Computed values

Within DFT (PBEsol), a neutral Fe-on-Al antisite in MnFeAl₂ (Fm-3m) (32-atom cell) is found to have a DOS within ~0.4 eV of EF of 1.006 states/eV per atom, a DOS spin polarization near EF of -61.13 % and a largest local magnetic moment (spin contribution) of 2.077 μ_B.

In on the Al site in MoCuAl₂ (P4/mmm) (6.25% In) was studied in PBEsol+DMFT, where its largest persistent d-electron local moment in the paramagnet equals 0.372 μ_B and its instantaneous d-shell moment (maximum over sites) equals 1.725 μ_B.

The (100) surface plane of Ca₂Au₂Al (C2/c) (14.8 Å film) was studied in HSE06 hybrid DFT, where its WF equals 2.67 eV.

Within DFT (PBEsol), the (100) surface plane of LaFeSi₂ (Cmcm) (10.3 Å film) is found to have a DOS within ~0.2 eV of EF of 0.717 states/eV per atom, a DOS spin polarization near EF of -50.38 % and a largest local magnetic moment (spin contribution) of 1.107 μ_B.

Bi2Te3-type In2Te3 (R-3m) was studied in rev-vdW-DF2, where its DOS within ~0.4 eV of EF equals 0.382 states/eV per atom.

Within HSE06 hybrid DFT, Ca₂Ta₂₅C₂₇ (Immm) (close pair) is found to have a DOS within ~0.4 eV of EF of 0.250 states/eV per atom.

Pt2SSe3 (Cm) was studied in DFT-LDA, where its DOS within ~0.4 eV of EF equals 0.212 states/eV per atom.

Within r2SCAN meta-GGA, La2NiSn4 (Amm2) is found to have a cell parameter a of 4.519 angstrom, a length of lattice vector b of 4.548 angstrom, a cell length c of 17.97 angstrom, a density of 7.294 g/cm3, a mean distance to the closest neighbouring atom of 2.826 angstrom and a shortest interatomic distance of 2.513 angstrom.

A neutral Ag-on-Al antisite in Ag₂Zn₅Al (I4/mmm) (32-atom cell, from the pure elements) was studied in HSE06 hybrid DFT (remark: doubtful: it includes the strain energy of another functional's geometry), where its formation enthalpy equals -0.50 eV.

Within DFT (PBEsol), the (11-20) surface of Sc2PBi (P63/mmc) (7.6 Å film) is found to have an E_surf of 1.24 J m⁻².

Cd on the W site in strontium tungstate (C2/c) (1 in 4) was studied in HSE06 hybrid DFT (remark: doubtful), where its calculated largest energy gap near the Fermi level equals 2.826 eV.

Within HSE06+D3(BJ), a neutral Te-on-Zr antisite in HfZr₂NbTe₈ (P-1) (24-atom cell, from the pure elements) (remark: doubtful: it includes the strain energy of another functional's geometry) is found to have a formation enthalpy of 3.96 eV.

Ag₃Sc₂AlO₆ (C2/m) was studied in r2SCAN meta-GGA, where its median energy of optical transitions equals 5.716 eV and its formation energy referenced to the R-3m phases of AgAlO₂ and AgScO₂ equals 27.75 meV atom⁻¹.

Within rVV10, a sheet of CdHgAsBr (Pmma) (1 layer) is found to have a VBM depth below vacuum of 5.72 eV.

Pd on the Ru site (site 3 of 3) in MgY₆Ru₅ (C2/m) (1 in 10) was studied in MACE-MPA-0 (machine-learned potential), where its ΔE_sub equals -1.37 eV.

Within r2SCAN+SOC, the (11-20) surface plane of BaAgZn₂ (R-3m) (9.0 Å film) is found to have an E_surf of 0.68 J m⁻².

Within PBEsol+D3(BJ), a neutral Zn interstitial in Mg₂Zn₂S₃Te (P3m1) (32-atom cell) (remark: doubtful) is found to have a net magnetic moment of the simulation cell (spin only) of 0.000 μ_B and a largest local magnetic moment (spin contribution) of 0.000 μ_B.

Pd on the Au site (5-fold site) in LaAu₃In₄ (P4/mmm) (1 in 12) was studied in DFT (PBEsol), where its DOS within ~0.4 eV of EF equals 0.437 states/eV per atom.

The (110) surface of Sr2SnO4 (Cmce) (13.0 Å film) was studied in r2SCAN meta-GGA, where its conduction band minimum below the vacuum level equals 2.54 eV.

The (110) surface plane of Ge₅Si (C2/m) (7.6 Å film, hydrogen-capped) was studied in HSEsol, where its conduction band minimum below the vacuum level equals 2.83 eV.

hafnium germanate (I4₁/amd) was studied in DFT (PBEsol), where its static k value equals 13.8.

Within BEEF-vdW, C substituting for B (8-fold site) in CaW2B6 (Immm) (1 in 18) is found to have a DOS within ~0.4 eV of EF of 0.240 states/eV per atom.

Within DFT (PBEsol), the (010) surface plane of SrMgAu (Pnma) (8.9 Å film) is found to have a WF of 3.09 eV.

A neutral H interstitial in CaInCl3 (Cmcm) (30-atom cell) was studied in r2SCAN+rVV10, where its largest host-atom relaxation distance equals 0.603 angstrom.